According to r²SCAN, a (11-20)-oriented beta-BiKS₂ surface (d_slab = 8.3 Å) has an E_vac − E_CBM of 2.2 eV.